DFT results

When TaIrGe (F-43m) is calculated with PBEsol (remark: without LO-TO splitting), the highest optical phonon frequency at Γ is 209 cm-1.
When InNTi2 (R-3m) is calculated with SOGGA, the density of states within about 0.2 eV of the Fermi energy is 0.597 states/eV per atom and the average electron speed at the Fermi level is 2.510 10⁵ m/s.
We ran HSE06 on AuCuInZr (F-43m) (remark: without LO-TO splitting) and found that its highest optical phonon frequency at Γ is 162 cm-1.
When Al3As5B2 (Imm2) (+3% (100) biaxial strain) is calculated with r2SCAN, the min. optical phonon freq. at Γ (imag. as negative) is 84.62 cm-1.
We ran HSE06 on AuS2Sc (R3m) and found that its calculated smallest valence-to-conduction band gap at the same k-point is 2.396 eV and its relative total energy (R-3m phase taken as zero) is 145.4 meV per atom.
We ran PBEsol on Cd2GeSe4 (I-42m) (under biaxial strain of +2.4% in the (001) plane, other dimensions fixed) and found that its total (electronic + ionic) dielectric constant is 10.8.
When GeNi3Si2 (P4mm) is calculated with PBEsol, the intraband plasma frequency ω_p (isotropic average) is 4.938 eV, the ħω_p,ab is 5.081 eV, the Drude plasma energy ħω_p along the c axis is 4.640 eV, the (ρλ)_avg over directions is 9.674 10⁻¹⁶ Ω m², the ρλ perpendicular to the c-axis is 8.953 10⁻¹⁶ Ω m² and the ρλ along the c-axis is 11.53 10⁻¹⁶ Ω m².
We ran r2SCAN on CZr (P6/mmm) and found that its calculated band gap is 0.00 eV.
We ran r2SCAN on AgCuTi4 (P4/mmm) and found that its density of states within about 0.2 eV of the Fermi energy is 0.556 states/eV per atom, its intraband plasma frequency ω_p (isotropic average) is 3.023 eV, its ħω_p,ab is 3.180 eV, its Drude plasma energy ħω_p along the c axis is 2.682 eV, its (ρλ)_avg over directions is 18.24 10⁻¹⁶ Ω m² and its ρλ perpendicular to the c-axis is 16.32 10⁻¹⁶ Ω m².
We ran PBEsol on La2O2Sb (I4/mmm) and found that its min. optical phonon freq. at Γ (imag. as negative) is 73.87 cm-1.
We ran r2SCAN on CsNbO3 (R3m) and found that its highest zone-center phonon frequency of the computed cell is 844.2 cm-1.
When Li3NbSe3Te (R3m) is calculated with PET-OMAD-S (machine-learned potential), the volume is 30.5 Å³ per atom.
When InTe2Y (R3m) is calculated with r2SCAN (remark: doubtful: the gap is so narrow that the bands may be inverted), the m_e* is 0.40 mₑ.
When B20 CrSi is calculated with r2SCAN, the ΔH_f is -0.12 eV atom⁻¹. In experiments on it, the formation enthalpy is -15 kcal/mol (298 K).
We ran PBEsol on AlLi2 (C2/m) and found that its min. optical phonon freq. at Γ (imag. as negative) is 141.5 cm-1.
We ran HSE06 on L12 Ir3Nb (under uniaxial strain of +3% in the [111] direction) and found that its density of states within about 0.2 eV of the Fermi energy is 0.246 states/eV per atom, its average electron speed at the Fermi level is 8.017 10⁵ m/s, its elastic strain energy is 25.95 meV per atom and its uniaxial stress (+ tensile, − compressive) is 18.45 GPa.
When C2N2TaZr3 (Cmmm) is calculated with PBEsol, the volume is 11.8 Å³ per atom.
When MoPt2Se4Te2 (P-3m1) is calculated with mTASK, the net magnetic moment μ is 0.28 μB/atom.
When Mo2RuTi (Immm) (same cell size and shape as TiV2Ru) is calculated with PBEsol, the density of states within about 0.2 eV of the Fermi energy is 0.609 states/eV per atom, the average electron speed at the Fermi level is 6.085 10⁵ m/s, the intraband plasma frequency ω_p (isotropic average) is 7.084 eV and the (ρλ)_avg over directions is 6.844 10⁻¹⁶ Ω m².
We ran OFR2 on Sc4NO3 (Pm-3m) and found that its volume is 10.9 Å³ per atom.
We ran LDA on Cr3Si (Fm-3m) (same cell size and shape as Co3Si) and found that its calculated band gap is 0.00 eV. In experiments on unstrained Cr3Si (A15, Pm-3n), the band gap is 0 eV (metallic, no gap).
When Bi2O2Te (I4/mmm) (-0.8% biaxial strain in the (001) plane) is calculated with r2SCAN, the strain component in the direction normal to (001) is 0.705 %.
When AlBi2O6Sc (R3) (under biaxial strain of +1.5% in the (0001) plane, other dimensions fixed) is calculated with LDA, the elastic strain energy is 6.074 meV per atom and the average in-plane stress (σ_xx + σ_yy)/2 (tensile > 0) is 5.722 GPa.
We ran HSE06 on O5SiSr3 (P-43m) (remark: doubtful: two programs disagree under PBEsol) and found that its ΔH_f is -3.01 eV atom⁻¹.